First-principles data

B3LYP-D4/C-PCM predicts that intermediate 1 in the scission of the Ti-O bond of TiO2 (cluster model Ti(OH)3-OTi(OH)3) by the HF2⁻ anion in an aqueous medium (4 further explicit waters, etchant at 1 mol/L, a path on which the metal first binds the new group; at this point: with the bond whole and a new group other than water on the metal) has a Ti–O distance to the leaving group of 1.890 Å, a titanium–fluorine distance in the new bond of 1.875 Å and a bond angle between the newly attached and departing groups of 162 deg.